- Fe<sub>2</sub>Co<sub>4</sub>CdSi [No. 166]: PBEsol crystal density 8.729 g/cm³, average nearest-neighbor distance 2.358 Å, unit cell dimension a 4.011 Å, unit cell dimension c 19.98 Å, mean bond length between the Cd site and its 14 nearest neighbours 2.688 Å
- GeZn<sub>5</sub>O<sub>6</sub> [No. 156]: PBE crystal density 5.255 g/cm³, average nearest-neighbor distance 2.014 Å, unit cell dimension a 3.304 Å, unit cell dimension c 16.56 Å, mean bond length between the Ge site and its 4 nearest neighbours 2.224 Å
- ScIn<sub>3</sub>N<sub>4</sub> [No. 221], (001) plane strained biaxially by -3%: PBEsol crystal density 7.790 g/cm³, average nearest-neighbor distance 2.237 Å, shortest center-to-vertex distance in the N coordination polyhedron 2.237 Å, distance from N to its farthest first-shell neighbor 2.371 Å, (001) out-of-plane strain 2.789 %
- Li<sub>2</sub>RhGa [No. 216], (001) plane strained biaxially by +3%: PBEsol crystal density 5.846 g/cm³, average nearest-neighbor distance 2.584 Å, shortest center-to-vertex distance in the Li coordination polyhedron 2.584 Å, distance from Li to its farthest first-shell neighbor 2.584 Å, (001) out-of-plane strain -3.461 %
- NbZr<sub>2</sub>TiO<sub>8</sub> [No. 12]: PBEsol crystal density 5.244 g/cm³, average nearest-neighbor distance 2.019 Å, unit cell dimension a 9.564 Å, length of lattice vector b 6.252 Å, unit cell dimension c 4.779 Å, lattice angle β of the conventional cell 90.56 °
- Ca<sub>2</sub>AgIn [No. 38]: PBEsol crystal density 4.575 g/cm³, average nearest-neighbor distance 3.042 Å, unit cell dimension a 4.882 Å, length of lattice vector b 3.887 Å, unit cell dimension c 11.58 Å, mean bond length between the In site and its 9 nearest neighbours 3.161 Å
- Sn2SSe [P21/m]: rev-vdW-DF2 crystal density 5.576 g/cm³, average nearest-neighbor distance 2.700 Å, unit cell dimension a 4.411 Å, length of lattice vector b 4.111 Å, unit cell dimension c 11.45 Å, lattice angle β of the conventional cell 90.02 °
- ScBN2 [Pmm2]: rev-vdW-DF2 crystal density 3.407 g/cm³, average nearest-neighbor distance 1.618 Å, unit cell dimension a 2.769 Å, length of lattice vector b 5.118 Å, unit cell dimension c 5.762 Å, mean bond length between the Sc site and its 3 nearest neighbours 2.034 Å
- IrCo2Ni [P-6m2]: PBEsol crystal density 13.11 g/cm³, average nearest-neighbor distance 2.474 Å, unit cell dimension a 2.589 Å, unit cell dimension c 8.048 Å, mean bond length between the Ir site and its 12 nearest neighbours 2.581 Å
- RuRh [P-6m2]: PBEsol crystal density 12.64 g/cm³, average nearest-neighbor distance 2.644 Å, unit cell dimension a 2.688 Å, unit cell dimension c 4.282 Å, minimum nearest-neighbour distance for Rh 2.644 Å
- In<sub>4</sub>Bi<sub>3</sub>Sb [No. 215]: LDA crystal density 6.988 g/cm³, average nearest-neighbor distance 2.836 Å, unit cell dimension a 6.597 Å, mean bond length between the Bi site and its 4 nearest neighbours 2.870 Å
- CsTlFBr [No. 99]: PBE crystal density 4.779 g/cm³, average nearest-neighbor distance 2.884 Å, unit cell dimension a 4.539 Å, unit cell dimension c 7.357 Å, average first-shell bond length around the F site 2.501 Å
- Ir<sub>3</sub>Al<sub>4</sub> [No. 12]: PBE (remark: doubtful: the cell's symmetry or starting geometry may have kept it from a lower structure) crystal density 9.331 g/cm³, average nearest-neighbor distance 2.529 Å, unit cell dimension a 12.04 Å, length of lattice vector b 4.124 Å, unit cell dimension c 5.061 Å, lattice angle β of the conventional cell 104.3 °
- A15 Mo3Os [Pm-3n], +2.4% biaxial strain in the (001) plane: PBEsol crystal density 12.75 g/cm³, average nearest-neighbor distance 2.554 Å, shortest center-to-vertex distance in the Os coordination polyhedron 2.744 Å, distance from Os to its farthest first-shell neighbor 2.827 Å, (001) out-of-plane strain -1.567 %; vs measured: unstrained Mo3Os (Pm-3n): density = 13.1 g/cm³ (approximate)
- V2O [C222]: r2SCAN crystal density 5.915 g/cm³, average nearest-neighbor distance 1.991 Å, unit cell dimension a 3.085 Å, length of lattice vector b 4.341 Å, unit cell dimension c 4.943 Å, mean bond length between the O site and its 4 nearest neighbours 1.991 Å
- In<sub>2</sub>NiF<sub>4</sub> [No. 139]: r2SCAN (remark: not the ground state) crystal density 5.222 g/cm³, average nearest-neighbor distance 2.228 Å, unit cell dimension a 4.002 Å, unit cell dimension c 14.46 Å, mean bond length between the Ni site and its 6 nearest neighbours 1.992 Å